DFT (r2SCAN) predicts that Pd2AcLaP2 (P-3m1) has an electronic density of states N(EF) with SO coupling of 0.14 per eV per atom.